Simulation summary

According to r²SCAN, TmOBr (P4/mmm) has a formation energy of -2.75 eV/atom.
At the r²SCAN level, Na2ZrGe2O7 (C2/c) shows a formation energy of -2.38 eV/atom.
According to PBE, K2LiIrO6 (Fm-3m) has a formation energy of -1.06 eV/atom.
According to r²SCAN, EuPd2Sb2 (P4/nmm) has a formation energy of -0.84 eV/atom.
According to r²SCAN, YHf4Ga4As (Pmmn) has a formation energy of -0.81 eV/atom.
According to HSE06, Sr<sub>5</sub>NbN<sub>5</sub> (Pbcm) has a formation energy of -0.91 eV/atom.
At the r2SCAN+rVV10 level, Nb<sub>3</sub>Cl<sub>7</sub> (Cm) shows a formation energy of -1.53 eV/atom.
At the r²SCAN level, CaEr<sub>6</sub>Ir<sub>2</sub>Po<sub>2</sub> (Imm2) shows a formation energy of -0.93 eV/atom.